Calculated properties

Within PBEsol on r2SCAN+rVV10 geometries, the TiN/o-ZrO2/TiN stack in short circuit ((001)-oriented Pca2_1 film, Ti-terminated (111) electrodes) (8 cation planes thick, rock-salt TiN strained to fit the film, abrupt single-domain model, polarization counted from cubic fluorite, with 1/2 O removed and 1/2 F added for each outermost cation at its top interface) (remark: not checked against measurements) is found to have an energy of the up-polarized state relative to the down-polarized state of -0.22 J/m2.
Within r2SCAN+rVV10, the RuO2/o-Hf0.5Zr0.5O2/RuO2 stack in short circuit ((001)-oriented Pca2_1 film, O-terminated (100) electrodes) (8 cation planes thick, ordered alloy, rutile RuO2 strained to fit the film, abrupt single-domain model, polarization counted from cubic fluorite, with 1 O removed for each outermost cation at its top interface) (remark: not checked against measurements; an electrode reconstructed; an energy is sensitive to spin) is found to have an energy of the up-polarized state relative to the down-polarized state of 0.37 J/m2.
Within PBEsol with a finer k-mesh on r2SCAN+rVV10 geometries, a shorted capacitor of polar (Pca21) Hf0.5Zr0.5O2 (001) on Ti-ended TiN(111) and under Ta(110) (8 cation planes thick, ordered alloy, rock-salt TiN and bcc Ta strained to fit the film, abrupt single-domain model, polarization counted from cubic fluorite) (remark: not checked against measurements) is found to have an energy of the up-polarized state relative to the down-polarized state of -0.15 J/m2.
the TiN/o-Hf0.5Zr0.5O2/TiN stack in short circuit ((001)-oriented Pca2_1 film, Ti-terminated (111) electrodes) (8 cation planes thick, ordered alloy, rock-salt TiN strained to fit the film, abrupt single-domain model, polarization counted from cubic fluorite, with Al in place of the metal of the electrode's first plane at its top interface) was studied in spin-polarized r2SCAN+rVV10 on geometries relaxed without spin (remark: not checked against measurements), where its energy of the up-polarized state relative to the down-polarized state equals 0.17 J/m2.
Within spin-polarized r2SCAN+rVV10 on geometries relaxed without spin, a VN(001)/P4mm-BaTiO3(001)/VN(001) capacitor under short-circuit boundary conditions (16 cation planes thick, ending in TiO2 below and BaO above, rock-salt VN strained to fit the film, abrupt single-domain model) (remark: not checked against measurements) is found to have an energy of the up-polarized state relative to the down-polarized state of -0.10 J/m2.
a shorted capacitor of tetragonal (P4mm) PbZr0.5Ti0.5O3 (001) between Rh-ended RhAl(001) electrodes (16 cation planes thick, ending in (Zr,Ti)O2 below and PbO above, ordered alloy, CsCl-type RhAl strained to fit the film, abrupt single-domain model) was studied in PBEsol on r2SCAN+rVV10 geometries (remark: not checked against measurements; the electrode is strained by up to 5.2%), where its energy of the up-polarized state relative to the down-polarized state equals -0.26 J/m2.
the TiN/o-HfO2/TiN stack in short circuit ((001)-oriented Pca2_1 film, Ti-terminated (111) electrodes) (8 cation planes thick, rock-salt TiN strained to fit the film, abrupt single-domain model, polarization counted from cubic fluorite, with 1/2 O removed and 1/2 N added for each outermost cation at its top interface) was studied in spin-polarized r2SCAN+rVV10 on geometries relaxed without spin (remark: not checked against measurements), where its energy of the up-polarized state relative to the down-polarized state equals -0.10 J/m2.